Calculated properties

[r2SCAN+rVV10] rhombohedral BaPb2Sb2 [#166]: Ba 5d partial density of states at the Fermi level per eV per Ba atom = 0.001, Pb 6s partial density of states at the Fermi level per eV per Pb atom = 0.003, Pb 6p partial density of states at the Fermi level per eV per Pb atom = 0.006, Sb 5s partial density of states at the Fermi level per eV per Sb atom = 0.001, Sb 5p partial density of states at the Fermi level per eV per Sb atom = 0.012
[r2SCAN] orthorhombic Cu2Au [#62]: Cu 3d partial density of states at the Fermi level per eV per Cu atom = 0.11, Au 5d partial density of states at the Fermi level per eV per Au atom = 0.080
[r2SCAN] rhombohedral Li4MnNp3Se8 [#166]: Mn 3d partial density of states at the Fermi level per eV per Mn atom = 0.009, Np 6d partial density of states at the Fermi level per eV per Np atom = 0.069, Np 5f partial density of states at the Fermi level per eV per Np atom = 0.64, Se 4p partial density of states at the Fermi level per eV per Se atom = 0.059
[r2SCAN] orthorhombic Pd6Pt5In [#65]: Pd 4d partial density of states at the Fermi level per eV per Pd atom = 1.20, Pt 5d partial density of states at the Fermi level per eV per Pt atom = 1.31, In 5s partial density of states at the Fermi level per eV per In atom = 0.074, In 5p partial density of states at the Fermi level per eV per In atom = 0.15
[r2SCAN] tetragonal SrMg2IrGa [#123]: Sr 4d partial density of states at the Fermi level per eV per Sr atom = 0.67, Ir 5d partial density of states at the Fermi level per eV per Ir atom = 0.28, Ga 4s partial density of states at the Fermi level per eV per Ga atom = 0.005, Ga 4p partial density of states at the Fermi level per eV per Ga atom = 0.26
[r2SCAN] rhombohedral La2NSe [#160]: La 5d partial density of states at the Fermi level per eV per La atom = 0.39, La 4f partial density of states at the Fermi level per eV per La atom = 0.050, N 2p partial density of states at the Fermi level per eV per N atom = 0.047, Se 4p partial density of states at the Fermi level per eV per Se atom = 0.027
[r2SCAN] hexagonal SmPdCd [#189]: Sm 5d partial density of states at the Fermi level per eV per Sm atom = 1.16, Pd 4d partial density of states at the Fermi level per eV per Pd atom = 0.15, Cd 4d partial density of states at the Fermi level per eV per Cd atom = 0.009
[r2SCAN] tetragonal Y2AsSe [#123]: Y 4d partial density of states at the Fermi level per eV per Y atom = 0.50, As 4s partial density of states at the Fermi level per eV per As atom = 0.003, As 4p partial density of states at the Fermi level per eV per As atom = 0.084, Se 4p partial density of states at the Fermi level per eV per Se atom = 0.061